First-principles data

LDA gives SbSeBr (P21/m) (remark: without LO-TO splitting) a highest Γ-point phonon frequency of 212 cm-1. r²SCAN+D3(BJ) predicts that IBrCl2 (P-1, no. 2) (P = 8 GPa) (remark: without LO-TO splitting) has a highest Γ-point phonon frequency of 332 cm-1. PET-OMAD-S (machine-learned potential) gives ZnIn4N4S (R3m, no. 160) ((0001)-plane biaxial strain: +2%) (remark: without LO-TO splitting) a highest Γ-point phonon frequency of 566 cm-1. PET-OMAD-S (machine-learned potential) gives InGa3Al2P6 (Cm, no. 8) (remark: without LO-TO splitting) a highest Γ-point phonon frequency of 432 cm-1. PBEsol predicts that Ca2ScO3 (Immm, no. 71) (remark: without LO-TO splitting) has a highest Γ-point phonon frequency of 432 cm-1. r²SCAN gives blue gold (AuIn2) (remark: without LO-TO splitting) a highest Γ-point phonon frequency of 118 cm-1. HSE06 predicts that AgInSb2 (Pmm2) (remark: doubtful: it relaxed to a cell whose proportions differ from the given one's by over 8%; without LO-TO splitting) has a highest Γ-point phonon frequency of 95 cm-1. PBEsol gives BaAl4Ge2Si (P4/mmm, no. 123) (remark: without LO-TO splitting) a highest Γ-point phonon frequency of 360 cm-1. r²SCAN gives Sc2RuPt (P4/mmm) (+3% biaxial strain in the (100) plane, other dimensions held) (remark: without LO-TO splitting) a highest Γ-point phonon frequency of 303 cm-1. MACE-MPA-0 (machine-learned potential) predicts that Mg2NbCu3 (P4/mmm, no. 123) (remark: without LO-TO splitting) has a highest Γ-point phonon frequency of 237 cm-1. PBEsol predicts that Cs3TlF4 (R3m, no. 160) ((0001)-plane biaxial strain: -2%) (remark: without LO-TO splitting) has a highest Γ-point phonon frequency of 204 cm-1. HSE06 gives Mn2CoIn (F-43m, no. 216) (remark: not the ground state; without LO-TO splitting) a highest Γ-point phonon frequency of 214 cm-1. r²SCAN gives V4GaGe (P4/mmm, no. 123) ((001)-plane biaxial strain: +2%, cell clamped out of plane) (remark: without LO-TO splitting) a highest Γ-point phonon frequency of 321 cm-1. r²SCAN gives In5P2As2Sb (I-4m2, no. 119) (remark: without LO-TO splitting) a highest Γ-point phonon frequency of 306 cm-1. Experimentally, VO2 (low-temperature phase, P21/c) at ambient pressure has a highest zone-centre phonon of 710 cm⁻¹ (infrared-active, E perpendicular to a_m, infrared spectroscopy). HSE06 gives rutile VO2 (P = 5 GPa) (remark: without LO-TO splitting) a highest Γ-point phonon frequency of 842 cm-1. PBEsol predicts that Ag2GeTe2S (Cmc21, no. 36) (P = 2 GPa) (remark: without LO-TO splitting) has a highest Γ-point phonon frequency of 323 cm-1. MACE-MPA-0 (machine-learned potential) predicts that HfSeH2 (R3m) (-0.75% biaxial strain in the (0001) plane) (remark: without LO-TO splitting) has a highest Γ-point phonon frequency of 1247 cm-1. r²SCAN+D3(BJ) predicts that Cs2KAlCl6 (Fm-3m, no. 225) (remark: without LO-TO splitting) has a highest Γ-point phonon frequency of 345 cm-1. MACE-MPA-0 (machine-learned potential) predicts that NiPt3Si8 (Pm-3m, no. 221) (remark: without LO-TO splitting) has a highest Γ-point phonon frequency of 312 cm-1. BEEF-vdW predicts that Zr3MnO (Pm-3m, no. 221) (uniaxial [110] strain of -3%) (remark: without LO-TO splitting) has a highest Γ-point phonon frequency of 543 cm-1. r²SCAN+rVV10 gives SrPbCl2I2 (P-1) (remark: without LO-TO splitting) a highest Γ-point phonon frequency of 195 cm-1. PET-MAD-S 1.6+D3(BJ) (machine-learned potential) predicts that ScInN2 (R3m) (-1% biaxial strain in the (0001) plane) (remark: without LO-TO splitting) has a highest Γ-point phonon frequency of 593 cm-1. r²SCAN gives chalcopyrite AgAlS2 (uniaxial [001] strain of +2%) (remark: without LO-TO splitting) a highest Γ-point phonon frequency of 439 cm-1. r²SCAN predicts that Cs2NaRhI4Br2 (C2/m, no. 12) (remark: without LO-TO splitting) has a highest Γ-point phonon frequency of 230 cm-1.